Simulation summary

According to HSE06 hybrid DFT, Sc on Hf's site next to Ta on Hf's site in HfO2 (Pca21) (charge +1, spin 1/2, about C1 symmetry, nucleus: Hf with 7 O at 2.03 to 2.26 Å, 2.24 Å from the atom with the most spin) (remark: the electron may be partly the host's own; the isotropic part lacks core polarization) has an isotropic component of the ¹⁷⁷Hf hyperfine tensor of -14.9 MHz and a dipolar ¹⁷⁷Hf hyperfine coupling constant T (A∥ = a_iso + 2T) of 0.30 MHz.